Calculated properties

* β-gallia (space group C2/m, no. 12), substitutional carbon impurity at the oxygen site (C<sub>O</sub>), three-coordinate oxygen site adjoining two Ga-centered tetrahedra, defect charge +4, carbon displaced on relaxation, akin to a vacancy-interstitial complex, scattering by free carriers excluded, 1 × 10^20 defects per cm³: HSE06 (partly with r2SCAN force constants) + T-matrix and Boltzmann transport (remark: the same calculation in r2SCAN missed its lab check on dopants that give free carriers; the defect's scattering is probably a little low; the longest shear waves are probably too slow; rough, as an atom is too loosely held to be harmonic) average phonon-defect scattering rate at 1 THz 130 ns⁻¹
* ZnInGaO<sub>4</sub> (IGZO) (space group R3m, no. 160), substitutional tantalum impurity at the gallium site (Ta<sub>Ga</sub>), ordered approximant, net defect charge +2 e, 1×10²⁶ defects/m³, e-ph scattering omitted: PBEsol (partly with r2SCAN force constants) + T-matrix and Boltzmann transport (remark: the same calculation in r2SCAN missed its lab check on dopants that give free carriers; the defect's scattering is probably a little low; the real, disordered material conducts heat much less well) average phonon-defect scattering rate at 0.5 THz 0.031 ns⁻¹, average phonon-defect scattering rate at 1 THz 0.55 ns⁻¹, average phonon-defect scattering rate at 1.5 THz 3.7 ns⁻¹, average phonon-defect scattering rate at 2 THz 21 ns⁻¹, average phonon-defect scattering rate at 3 THz 54 ns⁻¹, average phonon-defect scattering rate at 4 THz 58 ns⁻¹
* C (space group Fd-3m), Ni on C's site, charge +1, 1 unpaired electron, no free-carrier scattering, 1e20 defects/cm³: r2SCAN + T-matrix and Boltzmann transport (remark: this method missed its lab check on dopants that give free carriers; leaves out scattering by the defect's spin or reorientation; rough, as its spin state depends on the k-points; rough, as a distortion around the defect is nearly unstable) average phonon-defect scattering rate at 4 THz 64 ns⁻¹, average phonon-defect scattering rate at 6 THz 34 ns⁻¹, average phonon-defect scattering rate at 8 THz 270 ns⁻¹, average phonon-defect scattering rate at 12 THz 190 ns⁻¹, average phonon-defect scattering rate at 16 THz 160 ns⁻¹, average phonon-defect scattering rate at 24 THz 120 ns⁻¹
* 4H-carborundum, substitutional iridium impurity at the silicon site (Ir<sub>Si</sub>), 4H polytype, Si(h) site, q = +1, no phonon-carrier scattering, defect concentration 1×10²⁰ cm⁻³: PBEsol (partly with r2SCAN force constants) + T-matrix and Boltzmann transport (remark: the same calculation in r2SCAN missed its lab check on dopants that give free carriers; the defect's scattering is probably a little low; from a small supercell, whose images affect the defect strongly; the force constants are rough) average phonon-defect scattering rate at 2 THz 7.4 ns⁻¹, average phonon-defect scattering rate at 3 THz 550 ns⁻¹, average phonon-defect scattering rate at 4 THz 200 ns⁻¹, average phonon-defect scattering rate at 6 THz 56 ns⁻¹, average phonon-defect scattering rate at 8 THz 67 ns⁻¹, average phonon-defect scattering rate at 12 THz 87 ns⁻¹
* diamond cubic Si (space group Fd-3m), Rh on Si's site, charge +1, no free-carrier scattering, 1e20 defects/cm³: HSE06 (partly with r2SCAN force constants) + T-matrix and Boltzmann transport (remark: the same calculation in r2SCAN missed its lab check on dopants that give free carriers; from a small supercell, whose images affect the defect strongly) average phonon-defect scattering rate at 1 THz 0.28 ns⁻¹, average phonon-defect scattering rate at 1.5 THz 2.2 ns⁻¹, average phonon-defect scattering rate at 2 THz 19 ns⁻¹, average phonon-defect scattering rate at 3 THz 110 ns⁻¹, average phonon-defect scattering rate at 4 THz 78 ns⁻¹, average phonon-defect scattering rate at 6 THz 98 ns⁻¹
* wurtzite ZnO (space group P63mc), Fe on Zn's site, charge +1, 5 unpaired electrons, no free-carrier scattering, 1e20 defects/cm³: PBEsol (partly with r2SCAN force constants) + T-matrix and Boltzmann transport (remark: the same calculation in r2SCAN missed its lab check on dopants that give free carriers; the defect's scattering is probably a little low; leaves out scattering by the defect's spin or reorientation; the longest shear waves are probably too slow) average phonon-defect scattering rate at 0.5 THz 0.0034 ns⁻¹, average phonon-defect scattering rate at 1 THz 0.053 ns⁻¹
* zinc-blende boron nitride, phosphorus interstitial (P<sub>i</sub>), net charge +1 per defect, number density 1 x 10^20/cm^3, scattering by free charge carriers excluded: PBEsol (partly with r2SCAN force constants) + T-matrix and Boltzmann transport (remark: the same calculation in r2SCAN missed its lab check on dopants that give free carriers; the defect's scattering is probably a little low) average phonon-defect scattering rate at 3 THz 6.7 ns⁻¹, average phonon-defect scattering rate at 4 THz 40 ns⁻¹, average phonon-defect scattering rate at 6 THz 390 ns⁻¹, average phonon-defect scattering rate at 8 THz 140 ns⁻¹, average phonon-defect scattering rate at 12 THz 230 ns⁻¹, average phonon-defect scattering rate at 16 THz 210 ns⁻¹
* Ge (germanium), substitutional copper dopant (Cu<sub>Ge</sub>), net charge -3 per defect, number density 1 x 10^20/cm^3, scattering by free charge carriers excluded: r2SCAN + T-matrix and Boltzmann transport (remark: this method missed its lab check on dopants that give free carriers; sensitive to a small gap between the defect's levels) average phonon-defect scattering rate at 0.5 THz 0.059 ns⁻¹, average phonon-defect scattering rate at 1 THz 1.1 ns⁻¹, average phonon-defect scattering rate at 1.5 THz 8.4 ns⁻¹, average phonon-defect scattering rate at 2 THz 65 ns⁻¹, average phonon-defect scattering rate at 3 THz 48 ns⁻¹, average phonon-defect scattering rate at 4 THz 9.4 ns⁻¹